First-principles data

According to binary-encounter-Bethe (BEB) theory on Hartree-Fock orbitals with an ωB97M-V threshold, gaseous HfF(OH)3 (name: fluorotrihydroxohafnium) (remark: not checked against measurements; Hartree-Fock's electronic state may differ from DFT's) has an ionization rate constant Kiz for Maxwellian electrons at Te = 2 eV of 6.8e-17 m³/s, an ionization rate constant Kiz for Maxwellian electrons at Te = 3 eV of 8.2e-16 m³/s, an ionization rate constant Kiz for Maxwellian electrons at Te = 5 eV of 7.4e-15 m³/s and an ionization rate constant Kiz for Maxwellian electrons at Te = 10 eV of 4.9e-14 m³/s.
According to binary-encounter-Bethe (BEB) theory on Hartree-Fock orbitals with an ωB97M-V threshold, gaseous TeOF4 (name: tetrafluorooxotellurium) (remark: not checked against measurements) has an ionization rate constant Kiz for Maxwellian electrons at Te = 2 eV of 3e-17 m³/s, an ionization rate constant Kiz for Maxwellian electrons at Te = 3 eV of 3.9e-16 m³/s, an ionization rate constant Kiz for Maxwellian electrons at Te = 5 eV of 4e-15 m³/s and an ionization rate constant Kiz for Maxwellian electrons at Te = 10 eV of 3.1e-14 m³/s.
According to binary-encounter-Bethe (BEB) theory on Hartree-Fock orbitals with an ωB97M-V threshold, gaseous TaHCl2 (name: dichlorohydridotantalum) (remark: not checked against measurements; Hartree-Fock's electronic state may differ from DFT's) has an ionization rate constant Kiz for Maxwellian electrons at Te = 2 eV of 3.5e-16 m³/s, an ionization rate constant Kiz for Maxwellian electrons at Te = 3 eV of 2.6e-15 m³/s, an ionization rate constant Kiz for Maxwellian electrons at Te = 5 eV of 1.7e-14 m³/s and an ionization rate constant Kiz for Maxwellian electrons at Te = 10 eV of 8.3e-14 m³/s.
According to binary-encounter-Bethe (BEB) theory on Hartree-Fock orbitals with an ωB97M-V threshold, gaseous SnEt2 (name: diethyltin) (remark: not checked against measurements) has an ionization rate constant Kiz for Maxwellian electrons at Te = 2 eV of 1e-15 m³/s, an ionization rate constant Kiz for Maxwellian electrons at Te = 3 eV of 5.8e-15 m³/s, an ionization rate constant Kiz for Maxwellian electrons at Te = 5 eV of 2.9e-14 m³/s and an ionization rate constant Kiz for Maxwellian electrons at Te = 10 eV of 1.3e-13 m³/s.
According to binary-encounter-Bethe (BEB) theory on Hartree-Fock orbitals with an ωB97M-V threshold, gaseous Cd(OH) (name: hydroxocadmium) (remark: not checked against measurements) has an ionization rate constant Kiz for Maxwellian electrons at Te = 2 eV of 3.1e-16 m³/s, an ionization rate constant Kiz for Maxwellian electrons at Te = 3 eV of 1.9e-15 m³/s, an ionization rate constant Kiz for Maxwellian electrons at Te = 5 eV of 9.7e-15 m³/s and an ionization rate constant Kiz for Maxwellian electrons at Te = 10 eV of 4.4e-14 m³/s.
According to binary-encounter-Bethe (BEB) theory on Hartree-Fock orbitals with an ωB97M-V threshold, gaseous Rh(OMe)2 (name: dimethoxorhodium) (remark: not checked against measurements; Hartree-Fock's electronic state may differ from DFT's) has an ionization rate constant Kiz for Maxwellian electrons at Te = 2 eV of 2.2e-16 m³/s, an ionization rate constant Kiz for Maxwellian electrons at Te = 3 eV of 1.9e-15 m³/s, an ionization rate constant Kiz for Maxwellian electrons at Te = 5 eV of 1.3e-14 m³/s and an ionization rate constant Kiz for Maxwellian electrons at Te = 10 eV of 7.7e-14 m³/s.
At the binary-encounter-Bethe (BEB) theory on Hartree-Fock orbitals with an ωB97M-V threshold level, gaseous ZrCl2(OH)2 (name: dichlorodihydroxozirconium) (remark: not checked against measurements; Hartree-Fock's electronic state may differ from DFT's) shows an ionization rate constant Kiz for Maxwellian electrons at Te = 2 eV of 1.7e-16 m³/s, an ionization rate constant Kiz for Maxwellian electrons at Te = 3 eV of 1.8e-15 m³/s, an ionization rate constant Kiz for Maxwellian electrons at Te = 5 eV of 1.4e-14 m³/s and an ionization rate constant Kiz for Maxwellian electrons at Te = 10 eV of 8.3e-14 m³/s.
At the binary-encounter-Bethe (BEB) theory on Hartree-Fock orbitals with an ωB97M-V threshold level, gaseous InF(NH2) (name: amidofluoroindium) (remark: not checked against measurements) shows an ionization rate constant Kiz for Maxwellian electrons at Te = 2 eV of 2e-16 m³/s, an ionization rate constant Kiz for Maxwellian electrons at Te = 3 eV of 1.5e-15 m³/s, an ionization rate constant Kiz for Maxwellian electrons at Te = 5 eV of 8.8e-15 m³/s and an ionization rate constant Kiz for Maxwellian electrons at Te = 10 eV of 4.5e-14 m³/s.
At the binary-encounter-Bethe (BEB) theory on Hartree-Fock orbitals with an ωB97M-V threshold level, gaseous AlMe2(SH) (name: dimethyl(sulfanyl)aluminium) (remark: not checked against measurements) shows an ionization rate constant Kiz for Maxwellian electrons at Te = 2 eV of 3.6e-16 m³/s, an ionization rate constant Kiz for Maxwellian electrons at Te = 3 eV of 2.9e-15 m³/s, an ionization rate constant Kiz for Maxwellian electrons at Te = 5 eV of 1.9e-14 m³/s and an ionization rate constant Kiz for Maxwellian electrons at Te = 10 eV of 9.6e-14 m³/s.
According to binary-encounter-Bethe (BEB) theory on Hartree-Fock orbitals with an ωB97M-V threshold, gaseous SbS (name: antimony monosulfide) (remark: not checked against measurements) has an ionization rate constant Kiz for Maxwellian electrons at Te = 2 eV of 7.3e-16 m³/s, an ionization rate constant Kiz for Maxwellian electrons at Te = 3 eV of 4.3e-15 m³/s, an ionization rate constant Kiz for Maxwellian electrons at Te = 5 eV of 2.1e-14 m³/s and an ionization rate constant Kiz for Maxwellian electrons at Te = 10 eV of 8.4e-14 m³/s.
According to binary-encounter-Bethe (BEB) theory on Hartree-Fock orbitals with an ωB97M-V threshold, gaseous MgI(NH2) (name: amidoiodomagnesium) (remark: not checked against measurements) has an ionization rate constant Kiz for Maxwellian electrons at Te = 2 eV of 6.3e-16 m³/s, an ionization rate constant Kiz for Maxwellian electrons at Te = 3 eV of 4.4e-15 m³/s, an ionization rate constant Kiz for Maxwellian electrons at Te = 5 eV of 2.3e-14 m³/s and an ionization rate constant Kiz for Maxwellian electrons at Te = 10 eV of 9.8e-14 m³/s.
According to binary-encounter-Bethe (BEB) theory on Hartree-Fock orbitals with an ωB97M-V threshold, gaseous SiMe3(iPr) (name: isopropyltrimethylsilane) (remark: not checked against measurements) has an ionization rate constant Kiz for Maxwellian electrons at Te = 2 eV of 3.5e-16 m³/s, an ionization rate constant Kiz for Maxwellian electrons at Te = 3 eV of 3.2e-15 m³/s, an ionization rate constant Kiz for Maxwellian electrons at Te = 5 eV of 2.3e-14 m³/s and an ionization rate constant Kiz for Maxwellian electrons at Te = 10 eV of 1.3e-13 m³/s.
At the binary-encounter-Bethe (BEB) theory on Hartree-Fock orbitals with an ωB97M-V threshold level, gaseous ReO3H (name: hydridotrioxorhenium) (remark: not checked against measurements; Hartree-Fock's electronic state may differ from DFT's) shows an ionization rate constant Kiz for Maxwellian electrons at Te = 2 eV of 3.6e-17 m³/s, an ionization rate constant Kiz for Maxwellian electrons at Te = 3 eV of 5.1e-16 m³/s, an ionization rate constant Kiz for Maxwellian electrons at Te = 5 eV of 5.2e-15 m³/s and an ionization rate constant Kiz for Maxwellian electrons at Te = 10 eV of 3.7e-14 m³/s.
At the binary-encounter-Bethe (BEB) theory on Hartree-Fock orbitals with an ωB97M-V threshold level, gaseous SiF(OEt) (name: ethoxofluorosilicon) (remark: not checked against measurements) shows an ionization rate constant Kiz for Maxwellian electrons at Te = 2 eV of 1.7e-16 m³/s, an ionization rate constant Kiz for Maxwellian electrons at Te = 3 eV of 1.5e-15 m³/s, an ionization rate constant Kiz for Maxwellian electrons at Te = 5 eV of 1.1e-14 m³/s and an ionization rate constant Kiz for Maxwellian electrons at Te = 10 eV of 6.1e-14 m³/s.
According to binary-encounter-Bethe (BEB) theory on Hartree-Fock orbitals with an ωB97M-V threshold, gaseous 4-ClC6H4NH2 (name: 4-chloroaniline) (remark: not checked against measurements) has an ionization rate constant Kiz for Maxwellian electrons at Te = 2 eV of 7.2e-16 m³/s, an ionization rate constant Kiz for Maxwellian electrons at Te = 3 eV of 4.6e-15 m³/s, an ionization rate constant Kiz for Maxwellian electrons at Te = 5 eV of 2.5e-14 m³/s and an ionization rate constant Kiz for Maxwellian electrons at Te = 10 eV of 1.2e-13 m³/s.
According to binary-encounter-Bethe (BEB) theory on Hartree-Fock orbitals with an ωB97M-V threshold, gaseous Pb(OH)2 (name: dihydroxolead) (remark: not checked against measurements; too low, as an outer core shell is left out) has an ionization rate constant Kiz for Maxwellian electrons at Te = 2 eV of 1.6e-16 m³/s, an ionization rate constant Kiz for Maxwellian electrons at Te = 3 eV of 1.4e-15 m³/s, an ionization rate constant Kiz for Maxwellian electrons at Te = 5 eV of 9.4e-15 m³/s and an ionization rate constant Kiz for Maxwellian electrons at Te = 10 eV of 4.9e-14 m³/s.
At the binary-encounter-Bethe (BEB) theory on Hartree-Fock orbitals with an ωB97M-V threshold level, gaseous GaCl2(OH) (name: dichloro(hydroxo)gallium) (remark: not checked against measurements) shows an ionization rate constant Kiz for Maxwellian electrons at Te = 2 eV of 1.1e-16 m³/s, an ionization rate constant Kiz for Maxwellian electrons at Te = 3 eV of 1.2e-15 m³/s, an ionization rate constant Kiz for Maxwellian electrons at Te = 5 eV of 1e-14 m³/s and an ionization rate constant Kiz for Maxwellian electrons at Te = 10 eV of 6.1e-14 m³/s.
At the binary-encounter-Bethe (BEB) theory on Hartree-Fock orbitals with an ωB97M-V threshold level, gaseous GaMeF2 (name: difluoro(methyl)gallium) (remark: not checked against measurements) shows an ionization rate constant Kiz for Maxwellian electrons at Te = 2 eV of 3.4e-17 m³/s, an ionization rate constant Kiz for Maxwellian electrons at Te = 3 eV of 4.6e-16 m³/s, an ionization rate constant Kiz for Maxwellian electrons at Te = 5 eV of 4.6e-15 m³/s and an ionization rate constant Kiz for Maxwellian electrons at Te = 10 eV of 3.3e-14 m³/s.
At the binary-encounter-Bethe (BEB) theory on Hartree-Fock orbitals with an ωB97M-V threshold level, gaseous iPrNH2 (name: isopropylamine) (remark: not checked against measurements) shows an ionization rate constant Kiz for Maxwellian electrons at Te = 2 eV of 2.1e-16 m³/s, an ionization rate constant Kiz for Maxwellian electrons at Te = 3 eV of 1.7e-15 m³/s, an ionization rate constant Kiz for Maxwellian electrons at Te = 5 eV of 1.2e-14 m³/s and an ionization rate constant Kiz for Maxwellian electrons at Te = 10 eV of 6.8e-14 m³/s.
According to binary-encounter-Bethe (BEB) theory on Hartree-Fock orbitals with an ωB97M-V threshold, gaseous RuOCl (name: chlorooxoruthenium) (remark: not checked against measurements; its ionization threshold is unsure; Hartree-Fock's electronic state may differ from DFT's; a ground state's spin is unsure) has an ionization rate constant Kiz for Maxwellian electrons at Te = 2 eV of 1.7e-16 m³/s, an ionization rate constant Kiz for Maxwellian electrons at Te = 3 eV of 1.6e-15 m³/s, an ionization rate constant Kiz for Maxwellian electrons at Te = 5 eV of 1.1e-14 m³/s and an ionization rate constant Kiz for Maxwellian electrons at Te = 10 eV of 5.9e-14 m³/s.
According to binary-encounter-Bethe (BEB) theory on Hartree-Fock orbitals with an ωB97M-V threshold, gaseous SnHCl2 (name: dichlorohydridotin) (remark: not checked against measurements) has an ionization rate constant Kiz for Maxwellian electrons at Te = 2 eV of 2.6e-16 m³/s, an ionization rate constant Kiz for Maxwellian electrons at Te = 3 eV of 2.2e-15 m³/s, an ionization rate constant Kiz for Maxwellian electrons at Te = 5 eV of 1.5e-14 m³/s and an ionization rate constant Kiz for Maxwellian electrons at Te = 10 eV of 7.8e-14 m³/s.
According to binary-encounter-Bethe (BEB) theory on Hartree-Fock orbitals with an ωB97M-V threshold, gaseous InMe(iPr) (name: isopropyl(methyl)indium) (remark: not checked against measurements) has an ionization rate constant Kiz for Maxwellian electrons at Te = 2 eV of 1.1e-15 m³/s, an ionization rate constant Kiz for Maxwellian electrons at Te = 3 eV of 5.6e-15 m³/s, an ionization rate constant Kiz for Maxwellian electrons at Te = 5 eV of 2.7e-14 m³/s and an ionization rate constant Kiz for Maxwellian electrons at Te = 10 eV of 1.2e-13 m³/s.
At the binary-encounter-Bethe (BEB) theory on Hartree-Fock orbitals with an ωB97M-V threshold level, gaseous Ge(OH) (name: hydroxogermanium) (remark: not checked against measurements) shows an ionization rate constant Kiz for Maxwellian electrons at Te = 2 eV of 7.3e-16 m³/s, an ionization rate constant Kiz for Maxwellian electrons at Te = 3 eV of 3.4e-15 m³/s, an ionization rate constant Kiz for Maxwellian electrons at Te = 5 eV of 1.4e-14 m³/s and an ionization rate constant Kiz for Maxwellian electrons at Te = 10 eV of 5.2e-14 m³/s.
According to binary-encounter-Bethe (BEB) theory on Hartree-Fock orbitals with an ωB97M-V threshold, gaseous WCl2Br2 (name: dibromodichlorotungsten) (remark: not checked against measurements; Hartree-Fock's electronic state may differ from DFT's) has an ionization rate constant Kiz for Maxwellian electrons at Te = 2 eV of 5.2e-16 m³/s, an ionization rate constant Kiz for Maxwellian electrons at Te = 3 eV of 3.9e-15 m³/s, an ionization rate constant Kiz for Maxwellian electrons at Te = 5 eV of 2.5e-14 m³/s and an ionization rate constant Kiz for Maxwellian electrons at Te = 10 eV of 1.3e-13 m³/s.